Simulation summary

BaRh2Zn2 in I4/mmm, no. 139 was studied in r²SCAN, where its real dielectric function ε1(633 nm) equals 1.6 and its imaginary relative permittivity (2nk) at 633 nm equals 17.
La2MgGe2 in P4/mbm, no. 127 was studied in r²SCAN, where its real dielectric function ε1(633 nm) equals 12 and its imaginary relative permittivity (2nk) at 633 nm equals 22.
Within r²SCAN, Y6ZnGa2 in Immm, no. 71 is found to have a real dielectric function ε1(633 nm) of -0.45 and an imaginary relative permittivity (2nk) at 633 nm of 16.
Within r²SCAN, Pd6AgGe in P4/mmm, no. 123 is found to have a real dielectric function ε1(633 nm) of -7.8 and an imaginary relative permittivity (2nk) at 633 nm of 20.
Zr2TiNbO in P4/mmm, no. 123 was studied in r²SCAN, where its real dielectric function ε1(633 nm) equals -2.6 and its imaginary relative permittivity (2nk) at 633 nm equals 23.
Within r²SCAN, Zr2TaZn6 in P6/mmm is found to have a real dielectric function ε1(633 nm) of 0.78 and an imaginary relative permittivity (2nk) at 633 nm of 19.
Within r²SCAN, La4CuAu3 in Pmm2 is found to have a real dielectric function ε1(633 nm) of -9.6 and an imaginary relative permittivity (2nk) at 633 nm of 13.
Within r²SCAN, Pd2PtSn in F-43m is found to have a real dielectric function ε1(633 nm) of -7.1 and an imaginary relative permittivity (2nk) at 633 nm of 10.
Ti3NbSe8 in R-3m, no. 166 was studied in r²SCAN+rVV10, where its real dielectric function ε1(633 nm) equals 0.27 and its imaginary relative permittivity (2nk) at 633 nm equals 6.5.
Within r²SCAN, La2Zn3Ga4Sn in P-4m2, no. 115 is found to have a real dielectric function ε1(633 nm) of -3.2 and an imaginary relative permittivity (2nk) at 633 nm of 28.
Within r²SCAN, Ca2Ir2Ga3Al in Cm is found to have a real dielectric function ε1(633 nm) of -9.4 and an imaginary relative permittivity (2nk) at 633 nm of 13.
Within r²SCAN, Sr2Pt2Ag in C2/c, no. 15 is found to have a real dielectric function ε1(633 nm) of 2.3 and an imaginary relative permittivity (2nk) at 633 nm of 12.
Y4MgPd5 in P4/mmm, no. 123 was studied in r²SCAN, where its real dielectric function ε1(633 nm) equals -5.9 and its imaginary relative permittivity (2nk) at 633 nm equals 8.3.
MgHfCoNi in F-43m, no. 216 was studied in r²SCAN, where its real dielectric function ε1(633 nm) equals -0.83 and its imaginary relative permittivity (2nk) at 633 nm equals 20.
TaWB2 in Amm2, no. 38 was studied in r²SCAN, where its real dielectric function ε1(633 nm) equals -3.5 and its imaginary relative permittivity (2nk) at 633 nm equals 17.
Within r²SCAN, MgNi2RhN in P4/mmm, no. 123 is found to have a real dielectric function ε1(633 nm) of -1.1 and an imaginary relative permittivity (2nk) at 633 nm of 13.
WRhPt in Imm2, no. 44 was studied in r²SCAN, where its real dielectric function ε1(633 nm) equals 12 and its imaginary relative permittivity (2nk) at 633 nm equals 34.
YPt8 in I4/mmm was studied in r²SCAN, where its real dielectric function ε1(633 nm) equals -12 and its imaginary relative permittivity (2nk) at 633 nm equals 19.
Within r²SCAN, Cr2TeSe2 in Immm, no. 71 is found to have a real dielectric function ε1(633 nm) of 5.9 and an imaginary relative permittivity (2nk) at 633 nm of 10.
FeCo3 in Immm, no. 71 was studied in r²SCAN, where its real dielectric function ε1(633 nm) equals -1.1 and its imaginary relative permittivity (2nk) at 633 nm equals 14.
Within r²SCAN, Ni6SnSb in P4/mmm, no. 123 is found to have a real dielectric function ε1(633 nm) of -12 and an imaginary relative permittivity (2nk) at 633 nm of 19.
Within r²SCAN, YZnSn in P63/mmc, no. 194 is found to have a real dielectric function ε1(633 nm) of 3.1 and an imaginary relative permittivity (2nk) at 633 nm of 28.
Within r²SCAN, Cr2GaC in R-3m, no. 166 is found to have a real dielectric function ε1(633 nm) of 2.2 and an imaginary relative permittivity (2nk) at 633 nm of 25.
Rh2ZrSi in Cmcm was studied in r²SCAN, where its real dielectric function ε1(633 nm) equals 6.0 and its imaginary relative permittivity (2nk) at 633 nm equals 25.
Sc3Ir2Ga3 in P-62m, no. 189 was studied in r²SCAN, where its real dielectric function ε1(633 nm) equals -7.9 and its imaginary relative permittivity (2nk) at 633 nm equals 16.
Within r²SCAN, V4AlSn in Cmmm, no. 65 is found to have a real dielectric function ε1(633 nm) of 15 and an imaginary relative permittivity (2nk) at 633 nm of 25.
La5InS4 in I4/m, no. 87 was studied in r²SCAN+rVV10, where its real dielectric function ε1(633 nm) equals -1.2 and its imaginary relative permittivity (2nk) at 633 nm equals 7.3.
Within r²SCAN, MgVRh2 in Fm-3m, no. 225 is found to have a real dielectric function ε1(633 nm) of 3.7 and an imaginary relative permittivity (2nk) at 633 nm of 23.
Within r²SCAN, La5Zn in P4/mmm, no. 123 is found to have a real dielectric function ε1(633 nm) of -8.5 and an imaginary relative permittivity (2nk) at 633 nm of 22.
Within r²SCAN, Lu3Tl5 in Cmcm is found to have a real dielectric function ε1(633 nm) of -10 and an imaginary relative permittivity (2nk) at 633 nm of 22.
Ti2PdAu in P4/mmm was studied in r²SCAN, where its real dielectric function ε1(633 nm) equals -3.9 and its imaginary relative permittivity (2nk) at 633 nm equals 15.
K2Sc2Bi2S in I4/mmm was studied in r²SCAN+rVV10, where its real dielectric function ε1(633 nm) equals 8.6 and its imaginary relative permittivity (2nk) at 633 nm equals 8.5.